DFT results

Ru2TaTi (110) (P4/mmm, No. 123), 6.5 Å film by PBEsol => E_vac − EF 4.68 eV
BrPTi (P3m1, No. 156), Si substituting for P (SiP), 1 in 9 by rVV10 => cell spin magnetic moment 1 μ_B, largest local magnetic moment (spin contribution) 0.153 μ_B
CGe4Si5 (Cm, No. 8), neutral C-on-Si antisite (CSi) (next to 2 C), 30-atom cell by PBEsol => largest displacement of a host atom 0.584 Å
scandium monophosphide (P6_3/mmc, No. 194) by PBE => DOS near EF (about ±0.2 eV) 0.151 states/eV per atom